Calculated properties

MoRh6Zn intermetallic [P4/mmm] / r2SCAN / reflectance (λ = 450 nm): 72 % / reflectance (λ = 550 nm): 74 % / reflectance (λ = 633 nm): 71 % / reflectance (λ = 650 nm): 70 %
titanium zinc nitride (Ti4ZnN2) [Cmcm] / r2SCAN / reflectance (λ = 450 nm): 46 % / reflectance (λ = 550 nm): 53 % / reflectance (λ = 633 nm): 53 % / reflectance (λ = 650 nm): 53 %
La2Al intermetallic [Pnma] / r2SCAN / reflectance (λ = 450 nm): 63 % / reflectance (λ = 550 nm): 63 % / reflectance (λ = 633 nm): 62 % / reflectance (λ = 650 nm): 62 %
silver palladium telluride (AgPd2Te4) [Fd-3m] / r2SCAN+rVV10 / reflectance (λ = 450 nm): 53 % / reflectance (λ = 550 nm): 53 % / reflectance (λ = 633 nm): 50 % / reflectance (λ = 650 nm): 51 %
Nb6CrRh [I4/mmm] / r2SCAN / reflectance (λ = 450 nm): 59 % / reflectance (λ = 550 nm): 61 % / reflectance (λ = 633 nm): 67 % / reflectance (λ = 650 nm): 68 %
yttrium palladium copper antimonide (Y2Pd4CuSb3) [P-4m2] / r2SCAN / reflectance (λ = 450 nm): 42 % / reflectance (λ = 550 nm): 44 % / reflectance (λ = 633 nm): 45 % / reflectance (λ = 650 nm): 47 %
Sr2Rh4Bi3 intermetallic [Cmce] / r2SCAN / reflectance (λ = 450 nm): 42 % / reflectance (λ = 550 nm): 48 % / reflectance (λ = 633 nm): 53 % / reflectance (λ = 650 nm): 54 %
Ba3Mg2Bi4 intermetallic [C2/m] / r2SCAN+rVV10 / reflectance (λ = 450 nm): 44 % / reflectance (λ = 550 nm): 41 % / reflectance (λ = 633 nm): 39 % / reflectance (λ = 650 nm): 39 %
LaScPt2Zn [I-4m2] / r2SCAN / reflectance (λ = 450 nm): 34 % / reflectance (λ = 550 nm): 47 % / reflectance (λ = 633 nm): 51 % / reflectance (λ = 650 nm): 51 %
CrNi7 intermetallic [Fm-3m] / r2SCAN / reflectance (λ = 450 nm): 56 % / reflectance (λ = 550 nm): 65 % / reflectance (λ = 633 nm): 67 % / reflectance (λ = 650 nm): 68 %
copper zirconium germanide (Cu2ZrGe) [Cmcm] / r2SCAN / reflectance (λ = 450 nm): 49 % / reflectance (λ = 550 nm): 53 % / reflectance (λ = 633 nm): 53 % / reflectance (λ = 650 nm): 54 %
SrIrAl4 intermetallic [Cmcm] / r2SCAN / reflectance (λ = 450 nm): 55 % / reflectance (λ = 550 nm): 57 % / reflectance (λ = 633 nm): 64 % / reflectance (λ = 650 nm): 65 %
SnTeSe3 [P63mc] / r2SCAN+rVV10 / reflectance (λ = 450 nm): 60 % / reflectance (λ = 550 nm): 58 % / reflectance (λ = 633 nm): 55 % / reflectance (λ = 650 nm): 55 %
Tm3Mg2Al2 intermetallic [Cmmm] / r2SCAN / reflectance (λ = 450 nm): 54 % / reflectance (λ = 550 nm): 55 % / reflectance (λ = 633 nm): 55 % / reflectance (λ = 650 nm): 55 %
yttrium ruthenium germanide (Y3Ru2Ge4) [C2/m] / r2SCAN / reflectance (λ = 450 nm): 45 % / reflectance (λ = 550 nm): 46 % / reflectance (λ = 633 nm): 46 % / reflectance (λ = 650 nm): 46 %
Mg8Ga2Si [C2/m] / r2SCAN / reflectance (λ = 450 nm): 75 % / reflectance (λ = 550 nm): 72 % / reflectance (λ = 633 nm): 70 % / reflectance (λ = 650 nm): 70 %
Sc4HfGa5 intermetallic [P4/mmm] / r2SCAN / reflectance (λ = 450 nm): 50 % / reflectance (λ = 550 nm): 50 % / reflectance (λ = 633 nm): 48 % / reflectance (λ = 650 nm): 48 %
SrCa3Cu intermetallic [Pm-3m] / r2SCAN / reflectance (λ = 450 nm): 63 % / reflectance (λ = 550 nm): 67 % / reflectance (λ = 633 nm): 69 % / reflectance (λ = 650 nm): 69 %
SrCa2Mg3 intermetallic [P4/mmm] / r2SCAN / reflectance (λ = 450 nm): 58 % / reflectance (λ = 550 nm): 62 % / reflectance (λ = 633 nm): 57 % / reflectance (λ = 650 nm): 57 %
Ba3Pd2Bi7 [Cmmm] / r2SCAN+rVV10 / reflectance (λ = 450 nm): 53 % / reflectance (λ = 550 nm): 56 % / reflectance (λ = 633 nm): 58 % / reflectance (λ = 650 nm): 58 %
LaRh intermetallic [Cmcm] / r2SCAN / reflectance (λ = 450 nm): 55 % / reflectance (λ = 550 nm): 58 % / reflectance (λ = 633 nm): 58 % / reflectance (λ = 650 nm): 58 %
barium rhodium antimonide (Ba2Rh5Sb4) [Fmmm] / r2SCAN / reflectance (λ = 450 nm): 43 % / reflectance (λ = 550 nm): 46 % / reflectance (λ = 633 nm): 48 % / reflectance (λ = 650 nm): 48 %
lanthanum rhodium germanide (La2RhGe) [P21/m] / r2SCAN / reflectance (λ = 450 nm): 45 % / reflectance (λ = 550 nm): 44 % / reflectance (λ = 633 nm): 49 % / reflectance (λ = 650 nm): 49 %
MgPd14Ga intermetallic [P4/mmm] / r2SCAN / reflectance (λ = 450 nm): 61 % / reflectance (λ = 550 nm): 66 % / reflectance (λ = 633 nm): 69 % / reflectance (λ = 650 nm): 69 %
CsCl-type CaPd [Pm-3m] / r2SCAN / reflectance (λ = 450 nm): 47 % / reflectance (λ = 550 nm): 67 % / reflectance (λ = 633 nm): 75 % / reflectance (λ = 650 nm): 76 %
scandium silver silicide (Sc3Ag4Si4) [Immm] / r2SCAN / reflectance (λ = 450 nm): 44 % / reflectance (λ = 550 nm): 48 % / reflectance (λ = 633 nm): 50 % / reflectance (λ = 650 nm): 50 %
TiVCo intermetallic [Cmcm] / r2SCAN / reflectance (λ = 450 nm): 55 % / reflectance (λ = 550 nm): 55 % / reflectance (λ = 633 nm): 57 % / reflectance (λ = 650 nm): 57 %
calcium gold germanide (Ca2Au3Ge2) [C2/m] / r2SCAN / reflectance (λ = 450 nm): 51 % / reflectance (λ = 550 nm): 56 % / reflectance (λ = 633 nm): 56 % / reflectance (λ = 650 nm): 55 %
Yb2Sn intermetallic [P63/mmc] / r2SCAN / reflectance (λ = 450 nm): 55 % / reflectance (λ = 550 nm): 53 % / reflectance (λ = 633 nm): 48 % / reflectance (λ = 650 nm): 47 %
ScFe2RuC [P4/mmm] / r2SCAN / reflectance (λ = 450 nm): 42 % / reflectance (λ = 550 nm): 46 % / reflectance (λ = 633 nm): 53 % / reflectance (λ = 650 nm): 53 %
Sc6Ru5In [Immm] / r2SCAN / reflectance (λ = 450 nm): 40 % / reflectance (λ = 550 nm): 44 % / reflectance (λ = 633 nm): 50 % / reflectance (λ = 650 nm): 51 %
gold tin antimonide (AuSnSb2) [Cmmm] / r2SCAN+rVV10 / reflectance (λ = 450 nm): 85 % / reflectance (λ = 550 nm): 87 % / reflectance (λ = 633 nm): 87 % / reflectance (λ = 650 nm): 87 %